When a substitutional Pd impurity at the Au site (Pd(Au)) (12-fold site) in Ag1 Au4 Cu2 [Pbam] (substituted fraction x = 1/16) is calculated with vdW-DF-cx, the density of electronic states g(E) within roughly 0.4 eV on either side of the Fermi level is 0.310 states/eV per atom.
When an In1 O4 Ta1(100) slab [Cmmm] (t_film = 10.1 Å) is calculated with r2SCAN meta-GGA, the valence band maximum below the vacuum level is 6.68 eV.